{"compound": "YMg4Au5", "space_group": "P4/mmm", "method": "r2SCAN", "zz component of the Y electric-field-gradient tensor in its principal axis system [×10²¹ V/m²]": -4.50, "electric field gradient asymmetry η at the yttrium nucleus": 0.00}
{"compound": "strontium palladium hydride SrPdH3", "space_group": "Pm-3m", "method": "r2SCAN", "reflectivity (450 nm) [%]": 15, "reflectivity (550 nm) [%]": 13, "reflectivity (633 nm) [%]": 86, "reflectivity (650 nm) [%]": 87}